Calculated properties

SevenNet-0 (machine-learned potential) gives GdScO3 (P3m1, #156) a lowest optical phonon at the zone centre (negative if imaginary) of 125.9 cm⁻¹.
PBE gives CaO ((001) biaxial strain, ε∥ = +3%, ε⊥ = 0) a lowest optical phonon at the zone centre (negative if imaginary) of 190.2 cm⁻¹ and a mean electronic relative permittivity of 3.772. Measurements on unstrained CaO (Fm-3m) find an electronic permittivity of 3.4 (square of refractive index).
PET-OMAD-S (machine-learned potential) predicts that GeSi5 (P3m1, #156) (at 3 GPa) has a lowest optical phonon at the zone centre (negative if imaginary) of 72.91 cm⁻¹.
PBE+D3(BJ) predicts that ordered In0.25Ga0.75Te0.5Se0.5 (P3m1, #156) (biaxially strained by -2.4% in the (0001) plane) has a lowest optical phonon at the zone centre (negative if imaginary) of 18.24 cm⁻¹.
PBEsol predicts that SrSnO3 (Imma, #74) ((001) biaxial strain, ε∥ = -4.5%, ε⊥ = 0) has a lowest optical phonon at the zone centre (negative if imaginary) of 106.2 cm⁻¹, a mean electronic relative permittivity of 4.177 and a long-wavelength refractive index (mean over directions) of 2.044.
PET-MAD-S 1.6+D3(BJ) (machine-learned potential) gives InTe (C2/m) (remark: doubtful: it relaxed to a cell whose proportions differ from the given one's by over 8%) a lowest optical phonon at the zone centre (negative if imaginary) of 55.11 cm⁻¹.
PET-OMAD-S (machine-learned potential) predicts that CaCu5-type SrCu5 (biaxially strained by -2% in the (0001) plane) has a lowest optical phonon at the zone centre (negative if imaginary) of 73.76 cm⁻¹.
SevenNet-l3i5 (machine-learned potential) predicts that VWN2 (Pmm2, #25) has a lowest optical phonon at the zone centre (negative if imaginary) of 129.3 cm⁻¹.
PET-OMAD-S (machine-learned potential) gives ordered KCaAs0.5Sb0.5 (P4mm, #99) a lowest optical phonon at the zone centre (negative if imaginary) of 46.06 cm⁻¹.
LAK gives ordered Mg0.5Zn0.5O (P4/mmm, #123) (remark: doubtful) a lowest optical phonon at the zone centre (negative if imaginary) of 181.3 cm⁻¹.
SevenNet-0 (machine-learned potential) predicts that LiHTaNbO6 (R3) has a lowest optical phonon at the zone centre (negative if imaginary) of -1611 cm⁻¹.
PET-OMat-S (machine-learned potential) gives CoCu3 (Fm-3m) a lowest optical phonon at the zone centre (negative if imaginary) of 180.5 cm⁻¹.